Simulation summary

Within DFT-r2SCAN, BeZn3Se4 in Pm (+2.4% biaxial strain in the (010) plane) is found to have a longest Zn–neighbour distance in the first coordination sphere of 2.527 angstrom and a strain perpendicular to the (010) plane of -1.585 %.